First-principles data

compound & space group & case & theory & result \\
\hline
Cs$_{3}$CaSn$_{2}$Br$_{9}$ & Ima2 & H$_{i}$ center & the study of a defect (r2SCAN+rVV10, against HSE06's band edges) & energy of formation of the defect with the Fermi energy at the gap centre, in the growth limit that favours it 1.27 eV; E$_{f}$(H_i⁺, E$_{F}$ = E$_{VBM}$) 1.82 eV \\
LiWO$_{3}$ & P-1 & H$_{i}$ center & the study of a defect (r2SCAN, against HSE06's band edges, with one trapped carrier's self-interaction removed) & energy of formation of the defect with the Fermi energy at the gap centre, in the growth limit that favours it 0.85 eV \\
FeSi15H14 & P1 & Mn on Fe's site & the study of a defect (r2SCAN+rVV10, against HSE06's band edges) & energy of formation of the defect with the Fermi energy at the gap centre, in the growth limit that favours it 0.03 eV \\
YBi$_{3}$O$_{6}$ & R-3 & Pb$_{Bi}$ center & the study of a defect (r2SCAN, against HSE06's band edges) & energy of formation of the defect with the Fermi energy at the gap centre, in the growth limit that favours it -0.10 eV \\
Be$_{5}$Sb$_{2}$Te$_{4}$ & I4$_{1}$/amd & Li$_{Be}$ center & the study of a defect (r2SCAN+rVV10, against HSE06's band edges) & energy of formation of the defect with the Fermi energy at the gap centre, in the growth limit that favours it 0.19 eV \\
Ruddlesden–Popper Sr3Ti2O7 & I4/mmm & interstitial Cu & the study of a defect (r2SCAN, against HSE06's band edges) & energy of formation of the defect with the Fermi energy at the gap centre, in the growth limit that favours it 2.17 eV; formation energy of interstitial Cu at mid-gap, referenced to elemental Cu 2.17 eV \\
Zn$_{5}$SbO$_{7}$F & Cm & Mn$_{Zn}$ center & the study of a defect (r2SCAN, against HSE06's band edges) & energy of formation of the defect with the Fermi energy at the gap centre, in the growth limit that favours it 0.20 eV \\
AgZnInTe3 & Cm & interstitial H & the study of a defect (r2SCAN+rVV10, against HSE06's band edges) & energy of formation of the defect with the Fermi energy at the gap centre, in the growth limit that favours it 1.74 eV \\
BaAg2Te2 & Pnma & interstitial H & the study of a defect (r2SCAN, against HSE06's band edges) & energy of formation of the defect with the Fermi energy at the gap centre, in the growth limit that favours it 1.79 eV \\
AgCuBeSiTe$_{4}$ & I-4 & H$_{i}$ center & the study of a defect (r2SCAN, against HSE06's band edges) & energy of formation of the defect with the Fermi energy at the gap centre, in the growth limit that favours it 1.61 eV \\
MgCdIn$_{2}$I$_{6}$ & P2$_{1}$/m & H$_{i}$ center & the study of a defect (r2SCAN+rVV10, against HSE06's band edges) & energy of formation of the defect with the Fermi energy at the gap centre, in the growth limit that favours it 1.78 eV \\
InAlN$_{2}$ & Pmc2$_{1}$ & Zr$_{Al}$ center & the study of a defect (r2SCAN+rVV10, against HSE06's band edges) & energy of formation of the defect with the Fermi energy at the gap centre, in the growth limit that favours it 0.05 eV \\